compound & case & functional & remark & result \\
\hline
free-standing (101) slab of polar orthorhombic (Pca21) HfO$_2$ with 8 cation layers & polar c axis, 2 O replaced with F (2 F per O) on each face of a 36 Å² surface cell & r²SCAN on r²SCAN+rVV10 geometries & not checked against measurements & relative energy of the parent bulk polymorph, referenced to bulk monoclinic P21/c 61.7 meV per cation \\
free-standing (111) slab of polar orthorhombic (Pca21) Hf$_{0.5}$Zr$_{0.5}$O$_2$ with 2 cation layers & [001] polar axis, Hf and Zr on alternating atomic planes, pristine surfaces & r²SCAN on r²SCAN+rVV10 geometries & not checked against measurements & relative energy of the parent bulk polymorph, referenced to bulk monoclinic P21/c 54.6 meV per cation; vacuum-level shift on going from the negatively to the positively polarised face -0.76 eV \\
free-standing (011) slab of polar orthorhombic (Pca21) ZrO$_2$ with 8 cation layers & polar along c, each face carrying 3 NH$_3$ per 38 Å² surface cell & r²SCAN on r²SCAN+rVV10 geometries & not checked against measurements & relative energy of the parent bulk polymorph, referenced to bulk monoclinic P21/c 50.0 meV per cation \\